Simulation summary

Formula, Case, Method, Remark, Bader charge of Ta (ground state) [e], "Bader charge of Ta (with the core hole, counting its charge) [e]"
clean (110) surface of tantalum, "surface Ta atom (bonded to H and 10 Ta, and to Si and I of the adsorbate; 0.2 Å above the adsorbate-free surface's top heavy atom) beside reacted SiH2I2 (split into SiH (on Ta), H (on Ta) and 2 × I (on Ta)), adsorbed at an areal density of 0.81/nm²", r²SCAN on r²SCAN+rVV10 geometries, other products may be lower, 0.45, -0.28
"distorted, bare (100) slab of cubic TaN", "surface Ta atom (bonded to 5 N, and to N of the adsorbate; 0.5 Å below the adsorbate-free surface's top heavy atom) beside intact adsorbed N2, adsorbed at an areal density of 0.65/nm²", r²SCAN on r²SCAN+rVV10 geometries, "the thin slab distorts; the surface is metastable, as it has a lower form", 1.88, 1.44